Calculated properties

## Zn3Al2Si7Se4 (space group P-4m2), temperature: 300, grain: 20
Boltzmann equation in PET-MAD, on a structure that the potential relaxed and DFT didn't results
fractional contribution of the wave-like channel to κph at room temperature from the BTE using a machine-learning potential (MLP): 1.35 %
four-phonon scattering fraction for heat-carrying phonons at room temperature (BTE, MLIP): 10.8 %
mean free path above which phonons carry half of the heat at room temperature (Boltzmann transport, machine-learned potential): 66.8 nm
aa component of the lattice thermal conductivity tensor at room temperature (phonon Boltzmann equation, ML interatomic potential): 16.94 W/mK
MLIP-BTE κl ∥ b at room temperature: 16.94 W/mK
lattice thermal conductivity along [001] at room temperature obtained by solving the BTE with MLIP force constants: 7.93 W/mK

## YSc3O6 (space group Ia-3), temperature: 300
Boltzmann equation in PET-MAD, on a structure that the potential relaxed and DFT didn't results
fractional contribution of the wave-like channel to κph at room temperature from the BTE using a machine-learning potential (MLP): 11.24 %
four-phonon scattering fraction for heat-carrying phonons at room temperature (BTE, MLIP): 2.9 %
mean free path above which phonons carry half of the heat at room temperature (Boltzmann transport, machine-learned potential): 61.3 nm
aa component of the lattice thermal conductivity tensor at room temperature (phonon Boltzmann equation, ML interatomic potential): 7.97 W/mK
MLIP-BTE κl ∥ b at room temperature: 7.97 W/mK
lattice thermal conductivity along [001] at room temperature obtained by solving the BTE with MLIP force constants: 7.97 W/mK

## Ba1 In2 Te4 (space group I422), temperature: 300
Boltzmann equation in PET-MAD, on a structure that the potential relaxed and DFT didn't results
fractional contribution of the wave-like channel to κph at room temperature from the BTE using a machine-learning potential (MLP): 5.53 %
four-phonon scattering fraction for heat-carrying phonons at room temperature (BTE, MLIP): 13.4 %
mean free path above which phonons carry half of the heat at room temperature (Boltzmann transport, machine-learned potential): 16.6 nm
aa component of the lattice thermal conductivity tensor at room temperature (phonon Boltzmann equation, ML interatomic potential): 0.77 W/mK
MLIP-BTE κl ∥ b at room temperature: 0.77 W/mK
lattice thermal conductivity along [001] at room temperature obtained by solving the BTE with MLIP force constants: 1.98 W/mK

## S1 Se4 Zn5 (space group I-4m2), temperature: 300
Boltzmann equation in PET-MAD, on a structure that the potential relaxed and DFT didn't results
fractional contribution of the wave-like channel to κph at room temperature from the BTE using a machine-learning potential (MLP): 1.09 %
four-phonon scattering fraction for heat-carrying phonons at room temperature (BTE, MLIP): 13.3 %
mean free path above which phonons carry half of the heat at room temperature (Boltzmann transport, machine-learned potential): 197.1 nm
aa component of the lattice thermal conductivity tensor at room temperature (phonon Boltzmann equation, ML interatomic potential): 16.70 W/mK
MLIP-BTE κl ∥ b at room temperature: 16.70 W/mK
lattice thermal conductivity along [001] at room temperature obtained by solving the BTE with MLIP force constants: 12.96 W/mK